Task: estimate the r2SCAN+rVV10 result for 2,2,6,6-tetramethyl-3,5-heptanedione (enol) adsorbed on amorphous SiO2 with 2.1 OSiMe3 and 2.1 OH per nm² (coverage 0.69 × 10¹⁴ cm⁻², molecular state) (remark: not checked against measurements; distant slab atoms move, so it may depend on the cell's size; one small patch, and a learned potential made the glass; the surface is metastable, as it has a lower form; at best metastable, as a reacted form is lower in r2SCAN+rVV10).
Answer: Ead (negative values indicate attraction to the surface) -0.89 eV

Task: estimate the rev-vdW-DF2 result for CO2 adsorbed on Si-terminated CoSi2(111) (remark: this method missed its lab check).
Answer: adsorption energy, with more negative values meaning stronger binding -0.68 eV and E_form (ref. H2O(g), CH4(g), H2(g)) 1.31 eV

Q: What does ωB97M-V//r2SCAN+rVV10 give for HF adsorbed on bare β-Si3N4(10-10) (coverage 0.76 per nm², intact) (remark: not checked against measurements; at best metastable, as a reacted form is lower in r2SCAN+rVV10)?
A: The Ead (negative values indicate attraction to the surface) is -0.70 eV.

Q: What does ωB97M-V//r2SCAN+rVV10 give for HfBr4 adsorbed on OH-terminated 4H-SiC(0001), with one OH on each top Si atom (coverage 1.02 × 10¹⁴ cm⁻², molecular state) (remark: not checked against measurements; an idealized termination)?
A: The Ead (negative values indicate attraction to the surface) is -1.10 eV.

Task: estimate the r2SCAN+rVV10 result for AlMe2Cl adsorbed on amorphous HfO2 with 6.7 OH per nm² (coverage 0.84 per nm², intact) (remark: not checked against measurements; one small patch, and a learned potential made the glass; counts from the monomer, though the vapour can be largely dimers).
Answer: Ead (negative values indicate attraction to the surface) -2.18 eV

Q: What does rev-vdW-DF2//r2SCAN+rVV10 give for the SiH4/α-Al2O3(0001) adsorption system, bare surface (coverage 0.73 × 10¹⁴ cm⁻², molecular state) (remark: not checked against measurements; at best metastable, as a reacted form is lower in r2SCAN+rVV10)?
A: The Ead (negative values indicate attraction to the surface) is -0.48 eV.

Task: estimate the r2SCAN+rVV10 result for NF3 adsorbed on hydroxylated monoclinic ZrO2(-111) with 4.5 × 10¹⁴ bridging OH per cm² (coverage 0.75 × 10¹⁴ cm⁻², molecular state) (remark: not checked against measurements; at best metastable, as a reacted form is lower in r2SCAN+rVV10).
Answer: Ead (negative values indicate attraction to the surface) -0.46 eV

Q: What does optB88-vdW//rev-vdW-DF2 give for CH3Br adsorbed on the Mo(321) surface (remark: the same calculation in rev-vdW-DF2 missed its lab check)?
A: The adsorption energy, with more negative values meaning stronger binding is -1.05 eV and the E_form (ref. CH4(g), HBr(g), H2(g)) is -0.32 eV.

Q: What does r2SCAN+rVV10 give for (3-aminopropyl)triethoxysilane adsorbed on bare Co(0001) (coverage 0.68 per nm², intact) (remark: this method missed its lab check; at best metastable, as a reacted form is lower in r2SCAN+rVV10)?
A: The Ead (negative values indicate attraction to the surface) is -2.22 eV.

Q: What does r2SCAN+rVV10 give for SiMe3Cl adsorbed on fluorinated wurtzite ZnO(10-10), with 11.9 F per nm² (coverage 0.75 per nm², intact) (remark: not checked against measurements; the surface is metastable, as it has a lower form; at best metastable, as a reacted form is lower in r2SCAN+rVV10; a bond of the surface opens)?
A: The Ead (negative values indicate attraction to the surface) is -0.75 eV.

Task: estimate the RPBE//rev-vdW-DF2 result for Al(N(CH3)2)(CH3)2* on Al-terminated γ-TiAl(110) (remark: the same calculation in rev-vdW-DF2 missed its lab check; some starts fell apart, so it may be short-lived).
Answer: adsorption energy, with more negative values meaning stronger binding -0.59 eV and ΔEf [Al(s), CH4(g), NH3(g), H2(g) reference] 2.80 eV

Q: What does optB88-vdW//rev-vdW-DF2 give for SiH3Cl(ads) on NiSi(111) (Ni/Si-terminated, precovered with Cp at 1.9 × 10¹⁴ cm⁻²) (periodic surface cell of 1.54 square nanometres) (remark: the same calculation in rev-vdW-DF2 missed its lab check on clean surfaces; an adsorbed state may be short-lived)?
A: The adsorption energy, with more negative values meaning stronger binding is -0.50 eV.

Q: What does vdW-DF2 give for EtOH adsorbed on Ru(0001), with a full layer of H in fcc hollows (coverage 0.99 × 10¹⁴ cm⁻², molecular state) (remark: not checked against measurements)?
A: The Ead (negative values indicate attraction to the surface) is -0.30 eV.

Q: What does RPBE-D3//r2SCAN+rVV10 give for SiMe3(OMe) adsorbed on hydroxylated anatase TiO2(001), with 4.7 terminal OH per nm² (coverage 0.78 × 10¹⁴ cm⁻², molecular state) (remark: not checked against measurements; the real surface's reconstruction is left out)?
A: The Ead (negative values indicate attraction to the surface) is -0.89 eV.

Task: estimate the rev-vdW-DF2//r2SCAN+rVV10 result for CH4/Si(100)-(2×1)-H (one H bonded to each dimer atom) (coverage 0.85 × 10¹⁴ cm⁻², molecular state) (remark: not checked against measurements).
Answer: Ead (negative values indicate attraction to the surface) -0.12 eV

Task: estimate the optB88-vdW//rev-vdW-DF2 result for Al(CH3)F2 adsorbed on Al-terminated RuAl(100) (remark: the same calculation in rev-vdW-DF2 missed its lab check).
Answer: adsorption energy, with more negative values meaning stronger binding -2.49 eV and ΔEf [Al(s), CH4(g), HF(g), H2(g) reference] -4.83 eV

Q: What does RPA@PBEsol//r2SCAN+rVV10 give for H2S adsorbed on bare Pt(111) (coverage 0.94 per nm², intact) (remark: this method missed its lab check)?
A: The Ead (negative values indicate attraction to the surface) is -0.96 eV.

Q: What does HSE06-D3//r2SCAN+rVV10 give for H2 on a suspended single layer of MoS2 (coverage 0.72 × 10¹⁴ cm⁻², molecular state) (remark: not checked against measurements)?
A: The Ead (negative values indicate attraction to the surface) is -0.06 eV.

Task: estimate the optB88-vdW//rev-vdW-DF2 result for SiCl2F2 on Si-terminated tetragonal WSi2(112) (remark: the same calculation in rev-vdW-DF2 missed its lab check).
Answer: adsorption energy, with more negative values meaning stronger binding -0.42 eV and formation energy w.r.t. HF(g) + SiH4(g) + HCl(g) + H2(g) -4.71 eV

Task: estimate the ωB97M-V//r2SCAN+rVV10 result for SiH4 adsorbed on bare tetragonal SrTiO3(001) with SrO termination (coverage 0.83 × 10¹⁴ cm⁻², molecular state) (remark: not checked against measurements; the real surface's reconstruction is left out).
Answer: Ead (negative values indicate attraction to the surface) -1.30 eV

Q: What does RPBE//rev-vdW-DF2 give for AlH(CH3)2 adsorbed on the mixed aluminum/nickel-terminated (110) face of NiAl already covered with 8.5 CO species per square nanometer (periodic surface cell of 0.94 square nanometres) (remark: the same calculation in rev-vdW-DF2 missed its lab check on clean surfaces)?
A: The adsorption energy, with more negative values meaning stronger binding is 0.45 eV.

Q: What does vdW-DF2 give for pyridine adsorbed on W(110), with half a layer of O in threefold hollows (2×1) (coverage 0.88 × 10¹⁴ cm⁻², molecular state) (remark: not checked against measurements)?
A: The Ead (negative values indicate attraction to the surface) is -0.90 eV.

Q: What does rev-vdW-DF2 give for CoH(PF3)4 adsorbed on Al/Co-terminated CoAl(110) (remark: this method missed its lab check)?
A: The adsorption energy, with more negative values meaning stronger binding is -0.54 eV and the ΔEf [Co(s), HF(g), PH3(g), H2(g) reference] is -8.23 eV.

Task: estimate the rev-vdW-DF2 result for SiH2(NMe2)2 adsorbed on TiN(111), with a full layer of NH in the places of the next N (coverage 1.08 × 10¹⁴ cm⁻², molecular state) (remark: not checked against measurements; an idealized termination).
Answer: Ead (negative values indicate attraction to the surface) -0.47 eV